DFT results

## CdGaBrCl4 in C2/m
r²SCAN+rVV10 results
minimum Ga–Cl interatomic distance: 2.12 Å
minimum Cd–Cl interatomic distance: 2.52 Å
minimum Cd–Br interatomic distance: 2.60 Å